Computed values

PBEsol gives atomic N_ads on the (100) face of titanium mononitride (TiN) in Fm$\bar{3}$m (unreconstructed, with the step along [010], on the vicinal (501) surface with terraces 10.5 Å wide, one N per 8.4 Å of step, with N at the step, bonded to 1 N of the step's edge, 1 Ti of the step's edge and 1 Ti of the terrace) (remark: not checked against measurements; on a coarse k-mesh; may be a saddle) an energy relative to the most stable step site of 0.91 eV.

r2SCAN+rVV10 predicts that the ligand transfer F* + Al(C2H5)3 → C2H5* + AlF(C2H5)2, which hands C2H5 to a top Al atom (originally bonded to 3 O and 3 F) on fluorinated α-phase Al$_2$O$_3$(0001) with 15.3 F per square nanometre (1.37 nm² slab cell) (remark: this method missed its lab check on barriers; a surface atom is also pulled from its site) has a barrier height measured from the adsorbed state of 1.49 eV, a transition-state energy relative to the separated reactants of 0.93 eV and an E$_{TS}$ − E$_{products}$(ads) of 0.65 eV.

rev-vdW-DF2 gives the band of the symmetric C-H stretch of CH3 bonded to Si (2 modes per cell) at the reacting site after the step O-H* + SiMe3(OMe) → O-SiMe2(OMe)* + CH4 on (101)-oriented alpha-cristobalite SiO$_2$ with 4.9 Q3 Si-OH surface sites per nm² (1.6 nm² per periodic cell) (remark: the product may have lower forms) a mean internuclear distance r of the bonds taking part in the stretch of 1.102 Å.

DD-r2SCAN gives the complex formed by sulfur on a lattice site and germanium on a lattice site in diamond cubic elemental silicon in Fd$\bar{3}$m (μ$_{tot}$(q = +1) = 1 μB, μ$_{tot}$(q = 0) = 0 μB) (remark: such values missed their lab check) an E$_{em}$ for electron capture at q = +1 (vertical, if radiative) of 0.18 eV, a vertical optical ionization energy, electron to the conduction band, initial charge state 0 of 0.27 eV, a vertical PL energy, valence band hole captured by the defect at q = 0 of 0.88 eV and a vertical optical transition energy for hole ionization at q = +1 of 0.97 eV.